DFT results

| Compound | Symmetry | System | Theory | Remark | Result |
|---|---|---|---|---|---|
| AuLaBaTeSe<sub>2</sub> | Cmcm, orthorhombic | - | r²SCAN with spin–orbit coupling | - | 900 K conductivity-to-relaxation-time ratio (undoped) 0.0016 ×10¹⁸ per Ω m s |
| BaSrTi2O6 | P4/mmm | holes | HSE06 with spin–orbit coupling | - | Seebeck coefficient α for a doping density of 1e+18/cm³ at 600 K 806 μV/K; Seebeck coefficient α for a doping density of 1e+19/cm³ at 600 K 607 μV/K; Seebeck coefficient α for a doping density of 1e+20/cm³ at 600 K 409 μV/K; Seebeck coefficient α for a doping density of 1e+21/cm³ at 600 K 216 μV/K |
| FeCdTlF<sub>6</sub> | P-31c, trigonal | - | r²SCAN+U | - | ΔE<sub>f</sub> -2.42 eV/atom |
| bismuth copper oxysulfide | P4/nmm, tetragonal | - | HSE06 with spin–orbit coupling | - | Seebeck tensor component S<sub>aa</sub> at 600 K without doping -386 μV/K; Seebeck tensor component S<sub>aa</sub> at 900 K without doping -307 μV/K; undoped c-axis Seebeck coefficient at 600 K -577 μV/K; undoped c-axis Seebeck coefficient at 900 K -396 μV/K |
| Mn<sub>2</sub>ZnF<sub>6</sub> | P4<sub>2</sub>/mnm, tetragonal | - | r²SCAN+U | - | rms vibrational amplitude of zinc along a single axis at T = 298 K 0.089 angstrom; rms vibrational amplitude of manganese along a single axis at T = 298 K 0.093 angstrom; rms vibrational amplitude of fluorine along a single axis at T = 298 K 0.118 angstrom |
| Y<sub>3</sub>C<sub>4</sub> | P4/mnc, tetragonal | at 600 K | DFT-r2SCAN | - | wavenumber below which modes carry 50% of the heat in a polycrystal with 100 nm grains 66 cm⁻¹; wavenumber below which modes carry 90% of the heat in a polycrystal with 100 nm grains 197 cm⁻¹ |
| PbCs<sub>2</sub>O<sub>2</sub> | P-1, triclinic | at 300 K | r²SCAN+rVV10 | - | median mean free path of heat-carrying phonons 13 nm; median phonon group velocity (heat-carrying modes) 1.3 km/s; κ-weighted median phonon relaxation time 10 ps |
| InCuGeS<sub>4</sub> | I-4, tetragonal | at 600 K | DFT-r2SCAN | - | lattice thermal conductivity 3.3 W/mK; lattice thermal conductivity κ<sub>l</sub> in the absence of isotopic disorder 3.3 W/mK; phonon thermal conductivity for a grain size of 100 nm 2.0 W/mK; lattice thermal diffusivity 1.8 mm²/s; volumetric heat capacity at constant volume 1.80 MJ/(m³ K); heat-capacity-weighted anharmonic phonon linewidth as a percentage of frequency 4.7 |
| skutterudite cobalt triarsenide | Im-3, cubic | electron transport | r²SCAN with spin–orbit coupling | The undoped crystal's own electrons and holes change the coefficient by 10 μV/K or more up to 10¹⁹ per cm³ at 300 K, up to 10²⁰ at 600 K and up to 10²⁰ at 900 K, and the second set's often at heavier doping and lower temperature too. Those values, of which some even have their sign reversed, hang on the gap, and on giving electrons and holes the same relaxation time. r2SCAN usually makes a gap too narrow. HSE06 gives these bands a gap of 0.58 eV | maximum PF/τ at 300 K 28 ×10¹⁰ W/(m K² s); maximum PF/τ at 600 K 49 ×10¹⁰ W/(m K² s); maximum PF/τ at 900 K 71 ×10¹⁰ W/(m K² s) |
| Cu<sub>3</sub>Ni | Pmmm, orthorhombic | - | DFT-r2SCAN | - | median phonon energy weighted by contribution to the resistivity at 77 K 19 meV |
| ScY<sub>3</sub>S<sub>6</sub> | R-3, rhombohedral | at 600 K | DFT-r2SCAN | - | κ<sub>L</sub> ∥ a (within one 100 nm grain) 1.9 W/mK; intragranular κ<sub>lat</sub> along the b axis (grain size 100 nm) 1.9 W/mK; lattice thermal conductivity along the c axis within a single 100 nm grain 1.6 W/mK |
| InMgSm | P-62m, hexagonal | electron transport | r²SCAN with spin–orbit coupling | The undoped crystal's own electrons and holes change the coefficient by 10 μV/K or more up to 10²¹ per cm³ at 300 K, up to 10²¹ at 600 K and up to 10²¹ at 900 K, and the second set's often at heavier doping and lower temperature too. Those values hang on the overlap, and on giving electrons and holes the same relaxation time. r2SCAN can close a real gap. In the DFT code and without spin-orbit coupling, HSE06 gives these bands no gap | Seebeck coefficient α for a doping density of 1e+18/cm³ at 900 K -24 μV/K; Seebeck coefficient α for a doping density of 1e+19/cm³ at 900 K -24 μV/K; Seebeck coefficient α for a doping density of 1e+20/cm³ at 900 K -29 μV/K; Seebeck coefficient α for a doping density of 1e+21/cm³ at 900 K -49 μV/K |